Be2Zn3S4Se (#119) (+2.4% shear strain between [100] and [001]) was studied in PBEsol, where its lowest ω_opt(Γ) (< 0 if imaginary) equals 71.96 1/cm, its mean electronic dielectric constant ε_∞ equals 5.972 and its long-wavelength refractive index n_∞ averaged over polarisation directions equals 2.444.